HSE06 predicts that the (33-1) surface of Mg3TeSe2 (space group Cc) (ending in Mg2TeSe2 over Mg, from the bulk band edges) has a valence band maximum below the vacuum level of 6.48 eV.
r²SCAN+U predicts that the La3 O7 W1(001) surface (space group P2<sub>1</sub>/m) (outermost layer half a plane of O, subsurface O, from the bulk band edges) has a valence band maximum below the vacuum level of 3.83 eV.
r2SCAN predicts that the F1 Se1 Y1(100) surface (space group P2<sub>1</sub>/m) (outermost layer F, subsurface Y, from the bulk band edges) has a valence band maximum below the vacuum level of 5.88 eV.
HSE06 predicts that the (001) surface of La4N2Se2S (space group C2/m) (ending in Se over La, from the bulk band edges) has a valence band maximum below the vacuum level of 5.62 eV.
r²SCAN+rVV10 predicts that the (110) surface of V2Te9 (space group C2/c) (ending in 2 Te over V, from the bulk band edges) has a valence band maximum below the vacuum level of 5.08 eV.
r2SCAN gives the (101) surface of Er(SeO3)Cl (space group Pnma) (ending in O (out of SeO) over Se (out of SeO) and Cl, from the bulk band edges) (remark: 4f levels left out) a valence band maximum below the vacuum level of 8.00 eV.
r2SCAN gives the Ba3 Cl2 O5 Tb2(001) surface (space group I4/mmm) (outermost layer Cl, subsurface Ba, from the bulk band edges) (remark: 4f levels left out) a valence band maximum below the vacuum level of 5.72 eV.
HSE06 predicts that the (001) surface of Sc3WO7 (space group C2221) (ending in 2 O over ScW, from the bulk band edges) has a valence band maximum below the vacuum level of 5.03 eV.
HSE06 predicts that the Au1 Cu1 F4(100) surface (space group P-1) (outermost layer half a plane of Cu, subsurface F, from the bulk band edges) has a valence band maximum below the vacuum level of 7.94 eV.
r2SCAN gives the Al1 In1 O3(10-10) surface (space group P6<sub>3</sub>/mmc) (outermost layer AlO<sub>2</sub>, subsurface In<sub>2</sub>O<sub>2</sub>, from the bulk band edges) a valence band maximum below the vacuum level of 6.24 eV.
r2SCAN gives the Mo1 O6 Sr2 Zn1(101) surface (space group I4/m) (outermost layer half a plane of Zn, subsurface O, from the bulk band edges) a valence band maximum below the vacuum level of 5.21 eV.
r²SCAN+rVV10 gives the stannite Cu<sub>2</sub>CdGeTe<sub>4</sub>(001) surface (outermost layer half a plane of Cu, subsurface 2 Te, from the bulk band edges) a valence band maximum below the vacuum level of 4.64 eV.
HSE06 predicts that the Se3 Zr1(100) surface (space group P2<sub>1</sub>/m) (outermost layer Se, subsurface Se and Zr, from the bulk band edges) has a valence band maximum below the vacuum level of 5.43 eV.
r2SCAN gives the Ir2 P2 Sr1(10-11) surface (space group P3<sub>2</sub>21) (outermost layer half a plane of Ir, subsurface P, Ir and P, from the bulk band edges) a valence band maximum below the vacuum level of 4.22 eV.
HSE06 gives the (100) surface of CuTiF6 (space group P-1) (ending in half a plane of Cu over F, from the bulk band edges) a valence band maximum below the vacuum level of 10.13 eV.
r²SCAN+rVV10 predicts that the (100) surface of Cs2AgCl3 (space group Pnma) (ending in Cs over Cl, from the bulk band edges) has a valence band maximum below the vacuum level of 5.03 eV.
HSE06 gives the Cu4 Gd4 Rb2 S9(001) surface (space group C2/m) (outermost layer S, subsurface Gd, from the bulk band edges) a valence band maximum below the vacuum level of 4.73 eV.
r²SCAN+U predicts that the Ca1 Ni1 O9 P2 V1(100) surface (space group Pnma) (outermost layer half a plane of O, subsurface P, Ca, O, O, half a plane of O and V, from the bulk band edges) has a valence band maximum below the vacuum level of 7.46 eV.
r2SCAN predicts that the (110) surface of YAlO3 (space group Cmcm) (ending in AlO over Y2AlO3, from the bulk band edges) has a valence band maximum below the vacuum level of 5.88 eV.
r2SCAN predicts that the Ir1 O12 Sc6(0001) surface (space group R-3) (outermost layer 3 O, subsurface 3 O and 3 Sc, from the bulk band edges) has a valence band maximum below the vacuum level of 6.47 eV.
r²SCAN+U predicts that the Ag2 Ba1 Mn1 O8 V2(10-10) surface (space group P-3) (outermost layer AgO (out of AgVO<sub>2</sub>), subsurface VO (out of AgVO<sub>2</sub>) and O, from the bulk band edges) has a valence band maximum below the vacuum level of 5.85 eV.
HSE06 predicts that the arsenopyrite FeAsS(100) surface (outermost layer As, subsurface Fe, from the bulk band edges) has a valence band maximum below the vacuum level of 5.45 eV.
r2SCAN gives the perovskite CuSeO<sub>3</sub>(110) surface (space group Pnma) (outermost layer O, subsurface Se, O, O and 2 Cu, from the bulk band edges) a valence band maximum below the vacuum level of 6.72 eV.
HSE06 predicts that the (101) surface of FeAl3 (space group P42/mnm) (ending in Al over Al and Al, from the bulk band edges) has a valence band maximum below the vacuum level of 4.18 eV.
HSE06 gives the Ca1 O1 S1 Zn1(11-20) surface (space group P6<sub>3</sub>mc) (outermost layer Ca1 O1 S1 Zn1, subsurface Ca1 O1 S1 Zn1, from the bulk band edges) a valence band maximum below the vacuum level of 5.70 eV.
r2SCAN predicts that the (001) surface of beta-MgMoO4 (space group C2/m) (ending in O (out of MgO) over Mo, from the bulk band edges) has a valence band maximum below the vacuum level of 8.47 eV.
r²SCAN+rVV10 gives the C<sub>8</sub>H<sub>8</sub>BF<sub>2</sub>LiN<sub>2</sub>O<sub>4</sub>(110) surface (space group P2<sub>1</sub>/m) (outermost layer H (out of COH), subsurface 2 H (out of COH<sub>3</sub>), N (out of NF), C, F, C, CH (out of CH<sub>2</sub>), CH<sub>2</sub>, C, BO (out of BOF) and C, from the bulk band edges) a valence band maximum below the vacuum level of 7.56 eV.
HSE06 gives the Be1 O3 Zn2(010) surface (space group Imm2) (outermost layer Zn, subsurface O, from the bulk band edges) a valence band maximum below the vacuum level of 6.80 eV.
r²SCAN+rVV10 gives the Br3 Rh1 Te6(10-10) surface (space group R-3c) (outermost layer Br, subsurface Te, Te, Te and RhBr, from the bulk band edges) a valence band maximum below the vacuum level of 6.10 eV.
r²SCAN+U predicts that the As1 Co1 H1 O5 Sr1(110) surface (space group P2<sub>1</sub>2<sub>1</sub>2<sub>1</sub>) (outermost layer O, subsurface O, Sr and AsO<sub>2</sub>, from the bulk band edges) has a valence band maximum below the vacuum level of 6.33 eV.
r²SCAN+rVV10 gives the Al1 Cs1 H8 N4(100) surface (space group P4/n) (outermost layer H, subsurface NH, from the bulk band edges) a valence band maximum below the vacuum level of 4.34 eV.
HSE06 predicts that the F7 Rh1 Sr2(10-2) surface (space group P2<sub>1</sub>/c) (outermost layer F, subsurface 2 F, F and F, from the bulk band edges) has a valence band maximum below the vacuum level of 8.07 eV.